Computed values

r2SCAN gives Ru1 Sb1 Sc4 (space group P2_1/m) an average Bader volume of Sc of 13.8 Å^3, an average Bader volume of Ru of 33.2 Å^3 and an average Bader volume of Sb of 39.0 Å^3.

r2SCAN predicts that Ac1 Be1 Br1 F4 (space group C2/m) has an average Bader volume of Be of 1.3 Å^3, an average Bader volume of Ac of 22.6 Å^3, an average Bader volume of Br of 38.1 Å^3 and an average Bader volume of F of 15.9 Å^3.

r²SCAN+U gives La2 Ni1 O6 Ru1 (space group R-3) an average Bader volume of La of 17.5 Å^3, an average Bader volume of Ni of 8.3 Å^3, an average Bader volume of Ru of 10.3 Å^3 and an average Bader volume of O of 11.5 Å^3.

r2SCAN predicts that Au2 Ba1 Mg1 Sn1 (space group I-4m2) has an average Bader volume of Ba of 27.2 Å^3, an average Bader volume of Mg of 7.7 Å^3, an average Bader volume of Au of 33.1 Å^3 and an average Bader volume of Sn of 26.8 Å^3.

r²SCAN+U gives Cl6 Hg1 Pu1 Tl1 (space group P-31c) an average Bader volume of Tl of 34.4 Å^3, an average Bader volume of Hg of 20.0 Å^3, an average Bader volume of Pu of 20.7 Å^3 and an average Bader volume of Cl of 34.5 Å^3.

r²SCAN+rVV10 predicts that Ca1 I2 N2 Sr3 (space group Cm) has an average Bader volume of Sr of 19.2 Å^3, an average Bader volume of Ca of 14.5 Å^3, an average Bader volume of N of 23.6 Å^3 and an average Bader volume of I of 42.7 Å^3.

r²SCAN+rVV10 gives O2 S1 (space group Aea2) an average Bader volume of S of 13.9 Å^3 and an average Bader volume of O of 18.1 Å^3.

r2SCAN predicts that Ag2 Pd3 Se6 (space group C2/m) has an average Bader volume of Ag of 19.4 Å^3, an average Bader volume of Pd of 15.9 Å^3 and an average Bader volume of Se of 24.3 Å^3.

r²SCAN+rVV10 predicts that AgAu2SiTe4 (space group I-42m) has an average Bader volume of Ag of 24.6 Å^3, an average Bader volume of Au of 28.4 Å^3, an average Bader volume of Si of 17.7 Å^3 and an average Bader volume of Te of 34.0 Å^3.

r2SCAN gives La2PdSn2 (space group C2/m) an average Bader volume of La of 24.9 Å^3, an average Bader volume of Pd of 26.1 Å^3 and an average Bader volume of Sn of 33.5 Å^3.

r²SCAN+U+rVV10 predicts that CaMnBr4 (space group C2/m) has an average Bader volume of Ca of 13.4 Å^3, an average Bader volume of Mn of 12.6 Å^3 and an average Bader volume of Br of 37.5 Å^3.

r²SCAN+rVV10 predicts that Ce3 K3 Se8 Sn1 (space group R-3m) has an average Bader volume of K of 22.1 Å^3, an average Bader volume of Ce of 21.1 Å^3, an average Bader volume of Sn of 19.1 Å^3 and an average Bader volume of Se of 39.8 Å^3.